Calculated properties

DFT (PBEsol) predicts that Ga3V3N8 (Pm, No. 6) (+3% uniaxial strain parallel to [001]) has an a-axis length of 7.664 Å, a b-axis length of 3.165 Å, a unit-cell edge length c of 8.200 Å, a mass density of 4.469 g cm⁻³, a mean nearest-neighbour (NN) spacing of 1.822 Å and a minimum distance from Ga to its nearest neighbors of 1.891 Å.
DFT (PBE) predicts that TaVO4 (Cmmm) (spins ferromagnetic) has an a-axis length of 6.617 Å, a b-axis length of 6.742 Å, a unit-cell edge length c of 3.036 Å, a mass density of 7.256 g cm⁻³ and a mean nearest-neighbour (NN) spacing of 2.003 Å.
DFT (PBEsol) gives L10 NiFe (+0.8% uniaxial strain parallel to [001]) an a-axis length of 2.460 Å, a unit-cell edge length c of 3.562 Å, a mass density of 8.823 g cm⁻³, a mean nearest-neighbour (NN) spacing of 2.460 Å, a minimum distance from Fe to its nearest neighbors of 2.460 Å and a maximum first-shell bond length around iron of 2.490 Å. Experimentally, unstrained NiFe (tetrataenite, P4/mmm) has a density of 8.275 g/cm³ (calculated from cell). Experimentally, unstrained NiFe (tetrataenite, tetraauricupride type, P4/mmm) has a = 2.533, c = 3.582 Å (primitive tetragonal cell, Z=1).
DFT (PBE) gives NiPt3Si4 (I4mm, No. 107) an a-axis length of 4.791 Å, a unit-cell edge length c of 9.843 Å, a mass density of 11.12 g cm⁻³ and a mean nearest-neighbour (NN) spacing of 2.407 Å.